Calculated properties

crystal  space group  theory  density of states within about 0.4 eV of the Fermi level [states/eV per atom]
Hf7P3  P63mc, hexagonal  MS-PBEl  0.787